First-principles data

Sc2Y2AlN5 (R3m), +2.25% biaxial strain in the (0001) plane, other dimensions held; PET-OMAD-S (machine-learned potential); energy relative to the unstrained cell 16.61 meV/atom; mean in-plane stress, positive in tension 9.557 GPa
zinc-blende CdS (F-43m), +2% strain applied along the [001] axis; r²SCAN; energy relative to the unstrained cell 0.798 meV/atom; uniaxial stress, positive in tension 0.565 GPa